Calculated properties

With HSE03, we obtain for a (101) slab of NiPdLa4 (P4/mcc, #124) (7.1 Å slab) a N(E) within ~0.2 eV of E_F of 0.841 states/eV per atom. With DFT (LDA), we obtain for a (101) slab of AlAu2Pd2 (I4/mmm, #139) (8.6 Å slab) a N(E) within ~0.2 eV of E_F of 0.346 states/eV per atom. Calculations on a (11-20) slab of Al4Ni2RhIr (R-3m, #166) (4.2 Å slab) with hybrid DFT (HSE06) yield a N(E) within ~0.2 eV of E_F of 0.475 states/eV per atom. With sX-LDA, we obtain for Al2RhIr (Fm-3m, #225) a N(E) within ~0.2 eV of E_F of 0.246 states/eV per atom and an average Fermi velocity of 6.120 10⁵ m/s. With DFT (r2SCAN), we obtain for a (100) slab of Zn2Rh2Mg (P4/mbm, #127) (10.3 Å slab) a N(E) within ~0.2 eV of E_F of 0.410 states/eV per atom. Calculations on W3V2Ta (P4/mmm, #123) with hybrid DFT (HSE06) yield a N(E) within ~0.2 eV of E_F of 0.694 states/eV per atom. With DFT (PBEsol), we obtain for a (11-20) slab of Co3Fe (R-3m, #166) (6.2 Å slab) a N(E) within ~0.2 eV of E_F of 1.202 states/eV per atom, a spin polarisation of the electronic states near the Fermi level of -70.45 % and a largest on-site spin moment of 2.944 Bohr magnetons. With TM, we obtain for a (001) slab of Rh2Ir (I4_1/amd, #141) (22.8 Å slab) a N(E) within ~0.2 eV of E_F of 1.320 states/eV per atom. With r2SCAN+SOC, we obtain for a (10-10) slab of Zn2AgAu2Ca (P-3m1, #164) (7.7 Å slab) (remark: doubtful) a N(E) within ~0.2 eV of E_F of 0.291 states/eV per atom. Calculations on a (110) slab of Heusler GaNi2Nb (6.3 Å slab) with DFT (PBEsol) yield a N(E) within ~0.2 eV of E_F of 0.938 states/eV per atom. With DFT (LDA), we obtain for a (001) slab of A15 molybdenum (10.6 Å slab) a N(E) within ~0.2 eV of E_F of 0.889 states/eV per atom. Calculations on a (10-10) slab of AlAuNiZr (P-3m1, #164) (11.0 Å slab) with HISS+SOC yield a N(E) within ~0.2 eV of E_F of 0.405 states/eV per atom. With DFT (PBEsol), we obtain for a (100) slab of iron platinum (FePt) (C2/m, #12) (13.0 Å slab) a N(E) within ~0.2 eV of E_F of 0.842 states/eV per atom, a spin polarisation of the electronic states near the Fermi level of -50.25 % and a largest on-site spin moment of 2.930 Bohr magnetons. Calculations on a (010) slab of Zr3N2 (Immm, #71) (9.0 Å slab) with hybrid DFT (HSE06) yield a N(E) within ~0.2 eV of E_F of 0.279 states/eV per atom. Calculations on a (100) slab of Pt2CaGeSi (P4/nmm, #129) (6.4 Å slab) with r2SCAN+SOC yield a N(E) within ~0.2 eV of E_F of 0.524 states/eV per atom. With DFT (LDA), we obtain for Cu2AgY3 (P4/mmm, #123) a N(E) within ~0.2 eV of E_F of 0.587 states/eV per atom.